Computed values

crystal  space group  system  functional  remark  substitution energy [eV]
Ti<sub>2</sub>InN  R-3m  Sn atom occupying an In lattice site (Sn<sub>In</sub>), 1 in 7  LDA  doubtful: it includes the strain energy of another functional's geometry  0.13